First-principles data

When MnCo2Pb (space group Fm-3m) (-1.5% uniaxial strain along [001]) is calculated with DFT-PBEsol (remark: doubtful), the spin polarization around the Fermi energy is 48.81 %.
When H4MnO2F2 (space group C2/m) (at the lattice parameters of H4CuO2F2) is calculated with r²SCAN+rVV10, the largest local magnetic moment (spin contribution) is 4.578 μB and the median optical transition energy is 14.44 eV.
We ran DFT-HSE06 on ZnMgSrF6 (space group P312) (+1% (0001) biaxial strain) and found that its a-axis length is 5.359 angstrom, its cell parameter along the c axis is 5.146 angstrom, its volumetric mass density is 3.779 g cm⁻³, its mean NN distance is 2.054 angstrom, its min. Mg–1NN distance is 1.997 angstrom and its longest center-to-vertex distance in the Mg coordination polyhedron is 1.997 angstrom.
When GaCuNi2 (space group P4/mmm) (at the lattice parameters of Ni2CuSn) is calculated with DFT-r2SCAN, the mean NN distance is 2.618 angstrom and the mean bond length between the Ga site and its 12 nearest neighbours is 2.639 angstrom.
We ran optB88-vdW on TaSe5 (space group Cmcm) (-0.5% biaxial strain in the (100) plane) and found that its N(E) within ~0.4 eV of EF is 0.362 states/eV per atom.
We ran DFT-PBEsol on LaMnTiSi2 (space group I-4m2) and found that its mean atomic volume is 17.9 Å3/atom.
We ran DFT-r2SCAN on Ti2Nb3Ta2 (space group R-3m) and found that its N(E) within ~0.2 eV of EF is 1.634 states/eV per atom.
When Al5Zn3Sr2 (space group P-4m2) is calculated with DFT-PBEsol (remark: doubtful), the N(E) within ~0.2 eV of EF is 0.345 states/eV per atom.
When SnIn2Pt4Ca (space group R-3m) is calculated with PET-OMat-S (machine-learned potential) (remark: doubtful: it relaxed to a cell whose proportions differ from the given one's by over 8%; without LO-TO splitting), the maximum zone-center phonon frequency (no LO-TO splitting) is 196 1/cm.
When Ca4Ti3O10 (space group I4/mmm) (at 10 GPa) is calculated with DFT-r2SCAN, the mean atomic volume is 11.3 Å3/atom.
When Ru2LaSrSi2 (space group P4mm) is calculated with DFT-r2SCAN, the mean atomic volume is 22.5 Å3/atom.
We ran DFT-r2SCAN on Co6Hf4InMg3 (space group Pm) and found that its calculated E_gap is 0.00 eV.